Simulation summary

According to RPBE//r2SCAN+rVV10, the etch step (*O)3Si(CH3) + HF(g) + HF(g) → (*O)2SiF(CH3) + *OH + HF(g) (HF breaking the Si-O back bond, with a second HF as the proton's relay) on amorphous SiO2 with 4.1 Si-CH3 per nm² (at the Si that starts bonded to O at 1.61, O at 1.64, O at 1.66 and C at 1.84 Å, whose 1.66 Å bond breaks, 1.45 nm² cell) (remark: r2SCAN+rVV10 missed its lab check on barriers; may include the release of crowding strain; one patch of a glass that a learned potential made; one site of one small amorphous model) has an intrinsic activation barrier (referenced to the adsorbed reactants) of 1.25 eV, an ETS (relative to separated reactants) of 0.87 eV and a reverse barrier height measured from the adsorbed product state of 2.65 eV.
According to r2SCAN, a complex of zirconium-site magnesium and an interstitial hydrogen atom in m-ZrO2 (charge -1, C1 symmetry, local vibrational mode: the 2nd highest of 2, a bend or wag of H across its bond to O) has a fraction of the mode's kinetic energy localized on the defect's H atom of 0.96.
According to RPBE//rev-vdW-DF2, oxygen-assisted abstraction NH3* + O* → NH2* + OH* on Ru(0001) precovered with 11.8 O per nm² (slab cell with a surface area of 1.02 nm²) has a ΔE‡ from the separately adsorbed reactants of 2.02 eV, a reverse activation barrier from the separately adsorbed products of 1.03 eV and a ΔEa,app (covered − clean), with gas-phase reference states of 1.64 eV.
At the r2SCAN+rVV10 level, polar orthorhombic (Pca21) ZrO2 with In on 6.25% of the cation sites and compensating vacancies on 1.56% of the O sites (stress-free, one quasi-random Zr30In2O63 cell, single domain, axis 1 the long one and 3 along the polarization as counted from fluorite) (remark: not checked against measurements) shows a stiffness matrix element C11 of 360 GPa, a stiffness matrix element C22 of 379 GPa, a stiffness matrix element C33 of 378 GPa, a stiffness matrix element C23 of 129 GPa, a stiffness matrix element C13 of 113 GPa and a stiffness matrix element C12 of 145 GPa.